Calculated properties

crystal & system & theory & remark & net spin moment (charge state +1) [μB] & length of the N atom's shortest bond, to O (charge state +1) [Å] & intrinsic atomic orbital (IAO) charge of the N atom (charge state +1) [e] \\
\hline
N-on-O substitutional defect near the amorphous Al$_{2}$O$_{3}$/amorphous In$_{3}$GaZn$_{2}$O$_{8}$ heterointerface & interface 1, depth 0.2 Å into a-Al$_{2}$O$_{3}$, 3 aluminum neighbors & HSE06 & one site in one model & 0.00 & 1.561 & -0.68 \\